First-principles data

Task: estimate the HSE06+D3(BJ) result for antimony telluride (Sb2Te3) (Pnma).
Answer: calculated E_gap 0.80 eV
In experiments on Sb2Te3 (tetradymite, R-3m), the band gap is 0.3 eV (298 K).